Task: estimate the PBEsol ΔSCF on r²SCAN+rVV10 geometries result for an N atom (in C8H25N4Zr; bonded to 2 C and Zr; one of 3 alike) of reacted Zr(NMe2)4 (turned into C8H25N4Zr (with H from the slab, on O)) on Si(100)-2×1 surface saturated with H–Si–Si–OH dimers, all oriented the same way within a row (surface coverage 0.85 nm⁻²) (remark: its lab check passed, but had no case like this; other products may be lower).
Answer: N 1s core-level binding energy (CLBE, from the surface's pre-adsorption vacuum level, aligned to one measured peak) 402.51 eV

Q: What does HSE06 ΔSCF on r²SCAN+rVV10 geometries give for a surface Hf atom (bonded to 3 O and 4 F; 2.7 Å below the surface's top heavy atom) of amorphous HfO₂ with 6.7 F atoms/nm² (remark: its lab check passed, but had no case like this; one small patch, and a learned potential made the glass; the surface is metastable, as it has a lower form; less sure for a transition metal in a compound)?
A: The EB(Hf 4f7/2) − EB(substrate Hf 4f7/2) is 1.03 eV.

Q: What does B2GP-PLYP-D3(BJ)//ωB97X-D3(BJ) give for dissociative electron attachment to gas-phase CF₃CH₂ yielding H⁻ and CF₃CH (parent molecule: 2,2,2-trifluoroethyl radical) (remark: not checked against measurements)?
A: The thermodynamic threshold energy at 0 K is 4.24 eV.

Q: What does r²SCAN-D4//ωB97X-D3(BJ) give for the gas-phase dissociative electron attachment e⁻ + GeClI → GeCl⁻ + I (remark: not checked against measurements)?
A: The thermodynamic threshold energy at 0 K is 1.44 eV.

Task: estimate the transition-state theory on r²SCAN+rVV10 result for the reaction tBuCOOH → C5H9O2* + H* (by C-H scission; tBuCOOH = pivalic acid) on clean (111) facet of Cu (0.88 nm² supercell, gas pressure 10 Pa) (remark: this method missed its lab check on sticking probabilities; with estimated vibrations).
Answer: log10 of the prefactor of the reaction from the adsorbed state in s⁻¹ at 250 °C 12.8 and log10 of the rate constant from the adsorbed state in s⁻¹ at 250 °C -0.7

Q: What does HSE06 ΔSCF on r²SCAN geometries give for a Ga atom (neighbours O at 1.81, 1.82, 1.84 and 1.86 Å; nearest metal In at 3.10 Å) in a-InGaZnO₄ at a low density of 5.24 g/cm³ (sample 8, generated by quenching, no defect introduced) (remark: not checked against measurements; a learned potential made the glass)?
A: The gallium 2p core-level binding energy minus its mean value in the film without defects is -0.16 eV.

Q: What does ωB97M-V//ωB97X-D3(BJ) give for the gas-phase dissociative electron attachment e⁻ + BClBr → BCl⁻ + Br (remark: not checked against measurements)?
A: The thermodynamic threshold energy at 0 K is 2.65 eV.

Task: estimate the rev-vdW-DF2 result for the reaction Al(CH2CHCH2)(N(CH3)2)* → Al(N(CH3)2)* + CH2CHCH2* on Al/Rh-terminated RhAl(110) (remark: this method puts whole depositions too far uphill).
Answer: reaction energy with each species adsorbed separately -0.20 eV